DFT results

optB88-vdW//r2SCAN+rVV10 gives tricarbonyl(trimethylenemethane)ruthenium adsorbed on a full inhibitor layer of 3-hexyne (bound by hexyne + H* → C6H11*; 3.1 per nm²) on TiN(111) surface with a full O monolayer at bulk-continuation N sites, one in three O present as O-H (1.62 nm² cell) (remark: not checked against measurements) an adsorption energy for molecular (undissociated) adsorption, negative if favorable of -0.54 eV. HSE06-D3(BJ)//r2SCAN+rVV10 gives tetrakis(dimethylamido)hafnium adsorbed on a full inhibitor layer of isopropanol (bound by iPrOH + OH* → C3H7O* + H2O; 5.0 per nm²), less one molecule per cell, on amorphous HfO2 with 6.7 OH per nm² (1.19 nm² cell) (remark: not checked against measurements; one patch of a glass that a learned potential made) an adsorption energy for molecular (undissociated) adsorption, negative if favorable of -0.75 eV. HSE06-D3(BJ)//r2SCAN+rVV10 predicts that bis(cyclopentadienyl)ruthenium adsorbed on α-cristobalite SiO2(101) surface with a single-silanol density of 4.9 nm⁻² (1.63 nm² cell) (remark: not checked against measurements) has an adsorption energy for molecular (undissociated) adsorption, negative if favorable of -0.89 eV. optB88-vdW//r2SCAN+rVV10 gives tricarbonyl(trimethylenemethane)ruthenium adsorbed on a full inhibitor layer of (tert-butyl)(dimethylamino)dimethylsilane (bound by SiMe2(tBu)(NMe2) → SiC8H20N* + ½ H2; 1.9 per nm²) on clean (0001) surface of ruthenium (1.57 nm² cell) (remark: not checked against measurements; it binds more strongly between the inhibitors) an adsorption energy for molecular (undissociated) adsorption, negative if favorable of -0.79 eV.